Computed values

ZrI$_2$ (C2/m, no. 12) was studied in r2SCAN+D3, where its D$_{calc}$ equals 5.73 g/cm³ and its energy above the convex hull of competing phases equals 20 meV per atom.
Within hybrid DFT (HSE06), Sr$_2$HoTaO$_6$ (P2$_1$/c, no. 14) is found to have a D$_{calc}$ of 7.34 g/cm³ and an energy above the convex hull of competing phases of -38 meV per atom.
Within DFT (PBE), Sr3Cr2O8 (R-3m) is found to have a D$_{calc}$ of 4.43 g/cm³, an energy above the convex hull of competing phases of -28 meV per atom, a cohesive energy of 5.43 eV atom⁻¹ and a density of states at the Fermi energy of 0.76 per eV per atom.
Lu$_3$CrO$_6$ (R$\bar{3}$, no. 148) was studied in r2SCAN+U, where its D$_{calc}$ equals 8.77 g/cm³ and its energy above the convex hull of competing phases equals 9 meV per atom.